Computed values

rev-vdW-DF2 run on N(CH₃)₂* + HCOOH* → HN(CH₃)₂* + HCOO* on Mo(111) finished: stretched O-H bond length in the TS geometry (bond breaking) = 1.08 Å, dTS(N-H), forming bond = 1.60 Å, magnitude of the TS imaginary frequency with the slab atoms held fixed = 278 cm^-1, q_ads(TS), net Bader charge = -1.35 e, ΔZPE‡ (forward) = -0.03 eV
rev-vdW-DF2 run on surface reaction CFCOH_ads → CFCO_ads + H_ads on single-crystal Rh(211) finished: stretched O-H bond length in the TS geometry (bond breaking) = 1.45 Å, magnitude of the TS imaginary frequency with the slab atoms held fixed = 1008 cm^-1, q_ads(TS), net Bader charge = -0.44 e, ΔZPE‡ (forward) = -0.22 eV
rev-vdW-DF2 run on H₂O(ads) → OH(ads) + H(ads) on Ru(0001) at a PhEt precoverage of 1.3 nm⁻², 1.59 nm² cell, PhEt: ethylbenzene finished: stretched O-H bond length in the TS geometry (bond breaking) = 1.42 Å, magnitude of the TS imaginary frequency with the slab atoms held fixed = 1147 cm^-1, q_ads(TS), net Bader charge = -0.40 e, ΔZPE‡ (forward) = -0.20 eV